{"compound": "ordered GaP0.5Sb0.5", "space_group": "Pmn21, #31", "method": "DFT (LDA)", "remark": "doubtful: it includes the strain energy of another functional's geometry", "formation energy [eV/atom]": -0.20}